At the a mean-field microkinetic model on rev-vdW-DF2 (worse than guessing on published processes) level, thermal ALD of Mo on Mo(321) from MoH2Cp2, then O3, then H2 (doses: 10 Pa for 2 s then 100 Pa for 10 s then 100 Pa for 10 s, with 5 s purges) (remark: this model missed its lab check; every site acts as a step edge in the model; the precursor already loosens a ligand as it lands; the model has no sink for the precursor's carbon, so any that stays limits growth; no sign that the precursor is stable; saturation is unsure, as dense layers rebuild the surface; rests on which adsorbates are assumed to crowd each other; the precursor may go on decomposing, so the real window may end far lower; the film may be impure; by-products leave only because the model's crowding weakens their binding) shows an upper edge of the ALD window within the scanned range of 50 to 400 °C of 400 °C.